## monoclinic Cs₂Cu₃TiF₁₂ [P2₁/c]
r2SCAN meta-GGA results
rms displacement at 298 K (Cs, a): 0.188 Å
rms displacement at 298 K (Cs, b): 0.159 Å
rms displacement at 298 K (Cs, c): 0.153 Å
rms displacement at 298 K (Cu, a): 0.114 Å
rms displacement at 298 K (Cu, b): 0.093 Å
rms displacement at 298 K (Cu, c): 0.092 Å

## orthorhombic RbSeF₅ [Pnma]
r2SCAN meta-GGA results
rms displacement at 298 K (Rb, a): 0.185 Å
rms displacement at 298 K (Rb, b): 0.171 Å
rms displacement at 298 K (Rb, c): 0.165 Å
rms displacement at 298 K (Se, a): 0.149 Å
rms displacement at 298 K (Se, b): 0.148 Å
rms displacement at 298 K (Se, c): 0.141 Å

## rhombohedral TlTbSe₂ [R3̄m]
r2SCAN+rVV10 results
rms displacement at 298 K (Tl, c): 0.148 Å
rms displacement at 298 K (Tl, perpendicular to c): 0.148 Å
rms displacement at 298 K (Tb, c): 0.104 Å
rms displacement at 298 K (Tb, perpendicular to c): 0.088 Å
rms displacement at 298 K (Se, c): 0.099 Å
rms displacement at 298 K (Se, perpendicular to c): 0.097 Å

## monoclinic Ag₂P₂O₇ [C2/c]
r2SCAN meta-GGA results
rms displacement at 298 K (O, a): 0.101 Å
rms displacement at 298 K (O, b): 0.131 Å
rms displacement at 298 K (O, c): 0.116 Å

## Sr4AlTaO8 [Cmmm]
r2SCAN meta-GGA results
rms displacement at 298 K (Ta, a): 0.050 Å
rms displacement at 298 K (Ta, b): 0.058 Å
rms displacement at 298 K (Ta, c): 0.050 Å
rms displacement at 298 K (O, a): 0.085 Å
rms displacement at 298 K (O, b): 0.078 Å
rms displacement at 298 K (O, c): 0.084 Å

## tetragonal Ag₂CdSiS₄ [I4̄2m]
r2SCAN meta-GGA results
rms displacement at 298 K (Ag, c): 0.161 Å
rms displacement at 298 K (Ag, perpendicular to c): 0.202 Å
rms displacement at 298 K (Cd, c): 0.154 Å
rms displacement at 298 K (Cd, perpendicular to c): 0.132 Å
rms displacement at 298 K (Si, c): 0.103 Å
rms displacement at 298 K (Si, perpendicular to c): 0.098 Å

## Ca2CrSbO6 [P21/m]
r2SCAN+U results
rms displacement at 298 K (Sb, a): 0.050 Å
rms displacement at 298 K (Sb, b): 0.049 Å
rms displacement at 298 K (Sb, c): 0.049 Å
rms displacement at 298 K (O, a): 0.076 Å
rms displacement at 298 K (O, b): 0.079 Å
rms displacement at 298 K (O, c): 0.077 Å

## Mg2CdZn2Te5 [I-4m2]
r2SCAN+rVV10 results
rms displacement at 298 K (Mg, c): 0.133 Å
rms displacement at 298 K (Mg, perpendicular to c): 0.137 Å
rms displacement at 298 K (Cd, c): 0.138 Å
rms displacement at 298 K (Cd, perpendicular to c): 0.143 Å
rms displacement at 298 K (Zn, c): 0.137 Å
rms displacement at 298 K (Zn, perpendicular to c): 0.133 Å

## Ti2VO6 [Pnnm]
r2SCAN+U results
rms displacement at 298 K (O, a): 0.076 Å
rms displacement at 298 K (O, b): 0.068 Å
rms displacement at 298 K (O, c): 0.074 Å

## NaCaAsO4 [Pnma]
r2SCAN meta-GGA results
rms displacement at 298 K (Na, a): 0.130 Å
rms displacement at 298 K (Na, b): 0.113 Å
rms displacement at 298 K (Na, c): 0.106 Å
rms displacement at 298 K (Ca, a): 0.081 Å
rms displacement at 298 K (Ca, b): 0.084 Å
rms displacement at 298 K (Ca, c): 0.089 Å

## monoclinic K₂(OH)Br [P2₁/m]
r2SCAN meta-GGA results
rms displacement at 298 K (H, a): 0.178 Å
rms displacement at 298 K (H, b): 0.241 Å
rms displacement at 298 K (H, c): 0.230 Å
rms displacement at 298 K (Br, a): 0.167 Å
rms displacement at 298 K (Br, b): 0.157 Å
rms displacement at 298 K (Br, c): 0.152 Å

## orthorhombic BaZnGeSe₄ [Ama2]
r2SCAN+rVV10 results
rms displacement at 298 K (Ge, a): 0.113 Å
rms displacement at 298 K (Ge, b): 0.111 Å
rms displacement at 298 K (Ge, c): 0.094 Å
rms displacement at 298 K (Se, a): 0.118 Å
rms displacement at 298 K (Se, b): 0.119 Å
rms displacement at 298 K (Se, c): 0.114 Å

## SrGa4O7 [C2/c]
r2SCAN meta-GGA results
rms displacement at 298 K (Sr, a): 0.102 Å
rms displacement at 298 K (Sr, b): 0.089 Å
rms displacement at 298 K (Sr, c): 0.088 Å
rms displacement at 298 K (Ga, a): 0.083 Å
rms displacement at 298 K (Ga, b): 0.079 Å
rms displacement at 298 K (Ga, c): 0.076 Å

## tetragonal Cu₂BeGeSe₄ [I4̄2m]
r2SCAN meta-GGA results
rms displacement at 298 K (Cu, c): 0.116 Å
rms displacement at 298 K (Cu, perpendicular to c): 0.121 Å
rms displacement at 298 K (Be, c): 0.106 Å
rms displacement at 298 K (Be, perpendicular to c): 0.104 Å
rms displacement at 298 K (Ge, c): 0.088 Å
rms displacement at 298 K (Ge, perpendicular to c): 0.087 Å

## monoclinic Y₂CuP₂O [C2/m]
r2SCAN meta-GGA results
rms displacement at 298 K (P, a): 0.073 Å
rms displacement at 298 K (P, b): 0.078 Å
rms displacement at 298 K (P, c): 0.081 Å
rms displacement at 298 K (O, a): 0.085 Å
rms displacement at 298 K (O, b): 0.074 Å
rms displacement at 298 K (O, c): 0.082 Å

## Hg2SnSiP4 [I-4]
r2SCAN meta-GGA results
rms displacement at 298 K (Hg, c): 0.137 Å
rms displacement at 298 K (Hg, perpendicular to c): 0.133 Å
rms displacement at 298 K (Sn, c): 0.091 Å
rms displacement at 298 K (Sn, perpendicular to c): 0.093 Å
rms displacement at 298 K (Si, c): 0.086 Å
rms displacement at 298 K (Si, perpendicular to c): 0.087 Å

## rhombohedral Mn₂AlCr₃Se₈ [R3̄m]
r2SCAN meta-GGA results
rms displacement at 298 K (Se, c): 0.086 Å
rms displacement at 298 K (Se, perpendicular to c): 0.088 Å

## KSCN [Pbcm]
r2SCAN meta-GGA results
rms displacement at 298 K (K, a): 0.186 Å
rms displacement at 298 K (K, b): 0.172 Å
rms displacement at 298 K (K, c): 0.155 Å
rms displacement at 298 K (C, a): 0.147 Å
rms displacement at 298 K (C, b): 0.146 Å
rms displacement at 298 K (C, c): 0.165 Å

## triclinic CaZnFe(AsO₄)₂(O₂) [P1̄]
r2SCAN+U results
rms displacement at 298 K (Ca, a): 0.107 Å
rms displacement at 298 K (Ca, b): 0.111 Å
rms displacement at 298 K (Ca, c): 0.133 Å
rms displacement at 298 K (Zn, a): 0.090 Å
rms displacement at 298 K (Zn, b): 0.108 Å
rms displacement at 298 K (Zn, c): 0.109 Å

## trigonal BaRu(AsO₄)₂ [P3̄]
r2SCAN meta-GGA results
rms displacement at 298 K (O, c): 0.138 Å
rms displacement at 298 K (O, perpendicular to c): 0.117 Å

## CuHg2AlSe4 [I-4]
r2SCAN+rVV10 results
rms displacement at 298 K (Cu, c): 0.144 Å
rms displacement at 298 K (Cu, perpendicular to c): 0.143 Å
rms displacement at 298 K (Hg, c): 0.183 Å
rms displacement at 298 K (Hg, perpendicular to c): 0.165 Å
rms displacement at 298 K (Al, c): 0.109 Å
rms displacement at 298 K (Al, perpendicular to c): 0.107 Å

## monoclinic AgMgGaSe₃ [Cm]
r2SCAN+rVV10 results
rms displacement at 298 K (Ga, a): 0.119 Å
rms displacement at 298 K (Ga, b): 0.119 Å
rms displacement at 298 K (Ga, c): 0.123 Å
rms displacement at 298 K (Se, a): 0.125 Å
rms displacement at 298 K (Se, b): 0.136 Å
rms displacement at 298 K (Se, c): 0.127 Å

## tetragonal Zr₃Ni₄Sb₂As₂ [I4̄2m]
r2SCAN meta-GGA results
rms displacement at 298 K (As, c): 0.064 Å
rms displacement at 298 K (As, perpendicular to c): 0.079 Å

## alpha-zinc metaphosphate [C2/c]
r2SCAN meta-GGA results
rms displacement at 298 K (Zn, a): 0.082 Å
rms displacement at 298 K (Zn, b): 0.090 Å
rms displacement at 298 K (Zn, c): 0.087 Å
rms displacement at 298 K (P, a): 0.070 Å
rms displacement at 298 K (P, b): 0.077 Å
rms displacement at 298 K (P, c): 0.065 Å